Simulation summary

| crystal | symmetry | system | theory | remark | result |
|---|---|---|---|---|---|
| rhombohedral YLuScAlO6 | R3 | - | GGA-PBEsol | - | calculated minimum direct band gap 4.464 eV |
| rhombohedral ZnSnAsSb | R3m | +2% [1-100] uniaxial strain | GGA-PBE | doubtful | electronic density of states near the Fermi level (within about 0.2 eV) 0.046 states/eV per atom |